DFT results

[PBE] SnSi4Ge5 (Cm, No. 8): lowest optical-branch frequency at the BZ center (negative for an imaginary mode) = 55.99 cm⁻¹
[PBEsol] Nb4AsP3 (C2), +1.6% biaxial strain in the (001) plane, other dimensions held (remark: doubtful): density of states N(E) averaged over approximately EF ± 0.2 eV = 0.126 states/eV per atom
[PBE] GeSi9 (I-4m2) (remark: doubtful: it includes the strain energy of another functional's geometry): enthalpy of formation = 0.01 eV atom⁻¹
[PET-OMAD-S (machine-learned potential)] Rh5B4 (P63/mmc, No. 194), uniaxially strained by -1% along [11-20]: elastic strain energy = 0.721 meV/atom, uniaxial normal stress (compression negative) = -2.179 GPa
[r²SCAN] TaZrN (P4/nmm, No. 129): theoretical density = 10.70 g/cc, mean nearest-neighbour (NN) spacing = 2.219 Å, lattice parameter along the a axis = 3.105 Å, lattice parameter c = 9.216 Å, average first-shell bond length around the Zr site = 2.264 Å
[r²SCAN] TaSe2, isolated sheet, uniaxial strain of +0.75% parallel to the shortest primitive vector (remark: without LO-TO splitting): maximum zone-center phonon frequency (no LO-TO splitting) = 258 cm⁻¹
[PBEsol] HfTiO4 (I-4m2, No. 119), uniaxially strained by +1% along [001]: elastic strain energy = 0.426 meV/atom, uniaxial normal stress (compression negative) = 1.263 GPa
[PBE] SnGeSb4Te8 (C2/m, No. 12), -1.6% (100) biaxial strain: lattice parameter along the a axis = 26.95 Å, b-axis length = 4.241 Å, lattice parameter c = 7.538 Å, theoretical density = 6.582 g/cc, mean nearest-neighbour (NN) spacing = 2.978 Å, shortest center-to-vertex distance in the Te coordination polyhedron = 2.957 Å